Experimentally, GeS (alpha-SnS type, Pnma) has a bulk modulus of 40.7 GPa. Calculations on GeS [R3m] with DFT (LDA) yield a bulk modulus of 59 GPa.